ErIrSi<sub>3</sub> [I4mm, no. 107] | PBEsol | lattice constant a 4.134 Å | lattice constant c 9.797 Å | density 8.800 g/cm³ | mean distance to the nearest neighbour 2.472 Å | mean distance from Si to its 4 nearest neighbours 2.456 Å
Co<sub>4</sub>NiPdZr<sub>4</sub> [Pmmn, no. 59], m/n superlattice, m = 2, n = 2 | r2SCAN | formation energy -0.26 eV/atom
WC-type BRu | MACE-MPA-0 (machine-learned potential) | volume 10.2 Å³/atom
Au<sub>3</sub>InPd [P3m1, no. 156] | r2SCAN+rVV10 | density of states within about 0.4 eV of the Fermi level 0.330 states/eV per atom
Ge<sub>4</sub>Ta<sub>2</sub>TiV<sub>4</sub>Zr [Pmm2, no. 25], m/n superlattice, m = 1, n = 1 | MS2 | density of states within about 0.4 eV of the Fermi level 0.472 states/eV per atom
Sc4Hf2TlIn [P4/mmm], 1 + 1 superlattice | HSE06 | volume 23.1 Å³/atom
Al<sub>3</sub>CuTi<sub>2</sub> [P-6m2, no. 187] | LDA | theoretical band gap 0.00 eV
Sc2InS [P63/mmc] | HSE06 (remark: doubtful: it includes the strain energy of another functional's geometry) | formation energy -1.29 eV/atom
MnNi<sub>6</sub>Sn [P4/mmm, no. 123], m/n superlattice, m = 2, n = 2 | PBEsol | volume 11.6 Å³/atom
AsGa<sub>3</sub>Sb<sub>2</sub> [F222, no. 22] | SOGGA (remark: doubtful: it includes the strain energy of another functional's geometry) | formation energy 0.00 eV/atom
GaNb<sub>6</sub>Pt [Pm-3, no. 200] | PET-OMAD-S (machine-learned potential) | formation energy -0.33 eV/atom
GeHf<sub>2</sub>Ru<sub>2</sub>Si [P-6m2, no. 187], m/n superlattice, m = 2, n = 2 | AM05 | density of states within about 0.4 eV of the Fermi level 0.658 states/eV per atom